Computed values

| compound | symmetry | method | remark | energy relative to the P42/m structure [meV/atom] |
|---|---|---|---|---|
| PdSe (palladium selenide) | P6$_{3}$/mmc, No. 194 | optB86b-vdW | doubtful: it includes the strain energy of another functional's geometry | 23.58 |